First-principles data

Q: What does PBEsol give for an ordered alloy with Be on 1 of 8 Al sites in AlN (P63mc) (wurtzite structure, neutral Al7BeN8 cell of symmetry P3m1, in shear on (10-10) along [-12-10], other stresses relaxed) (remark: not checked against measurements; earlier instabilities weren't tested)?
A: The ideal shear strength (first peak of the true stress) is 14.4 GPa, the engineering shear strain at the peak stress is 21 % and the change in the ideal shear strength from the pure host's is -14.5 %.

Q: What does RPBE give for GaN (P63mc) (wurtzite structure, under a constant hydrostatic tension of 2 GPa, in shear on (0001) along [1-100], other stresses relaxed, stress and strain counted from the hydrostatic state) (remark: not checked against measurements)?
A: The ideal shear strength (first peak of the true stress) is 18.8 GPa and the engineering shear strain at the peak stress is 33 %.